When intermetallic CuAgZn5 (space group P4/mmm) is calculated with r2SCAN, the cell volume per atom is 15.0 Å³ per atom. We ran r2SCAN on Ag3PtCl6F2 (space group C2/m) and found that its cell volume per atom is 21.4 Å³ per atom. We ran r2SCAN on SrLaAuZn (space group F-43m) and found that its reflectance at a wavelength of 450 nm is 52 %, its reflectance at a wavelength of 550 nm is 66 %, its reflectance at a wavelength of 633 nm is 59 % and its reflectance at a wavelength of 650 nm is 58 %. When K3Ga2(PO4)3 (space group Pna21) is calculated with r2SCAN, the electron DOS effective mass is 0.57 m0, the conduction-band effective DOS at 300 K is 1.1e+19 per cm³, the energy separation to the next conduction band is 0.30 eV, the density-of-states mass m_d* for holes is 21 m0, the N_V (300 K) is 2.5e+21 per cm³ and the ΔE(VB1–VB2) is 0.00 eV.